formula & space group & functional & result \\
\hline
HfNbTe4 & C2/m & r2SCAN+rVV10 & intraband plasma frequency 3.13 eV; v_F,rms 4.59 ×10⁵ m/s; ρ_0λ product 24.6 ×10⁻¹⁶ Ω m²; plasma frequency along the direction where it is lowest 1.45 eV; ω_p,max 3.78 eV; product of resistivity and electron mean free path along the most favourable axis 17.4 ×10⁻¹⁶ Ω m² \\
Rb2Po & Fm-3m & r2SCAN+rVV10 & 4p orbital population per Rb atom (occupied states) 6.0; rubidium 4p band centre (filled states only, valence band top at zero) -11.03 eV; 6p orbital population per Po atom (occupied states) 5.3; polonium 6p band centre (filled states only, valence band top at zero) -0.23 eV \\
Sr2Ag & I4/mcm, no. 140 & r²SCAN & spectral position of the reflectivity minimum 510 nm; R_min at the reflectivity dip 55 % \\
C14H14Cl2N4O4 & P21/c, no. 14 & r2SCAN+rVV10 & enthalpy of formation -0.30 eV per atom \\
Sc2CoRu & Fm-3m, no. 225 & r²SCAN & C11 216 GPa; C12 65.3 GPa; C44 52.1 GPa \\
Y5As4S & Immm, no. 71 & r²SCAN & L* (CIELAB colour) 64; color coordinate a* -2; CIELAB b* -2; chroma C* 3 \\
Sr2CeNpAs4 & P2/m, no. 10 & r2SCAN+rVV10 & Bader partial charge averaged over Sr sites 1.43 e; Bader partial charge averaged over Ce sites 1.67 e; Bader partial charge averaged over Np sites 1.70 e; Bader partial charge averaged over As sites -1.55 e \\
K3Ac2BiS6 & C2/m, no. 12 & r2SCAN shifted to the HSE06 gap with spin–orbit coupling & index of refraction at 589 nm for light polarized perpendicular to the ab-plane 2.35; real part of the refractive index for E ∥ b at 589 nm 2.54; n (E ∥ a, λ = 589 nm) 2.54 \\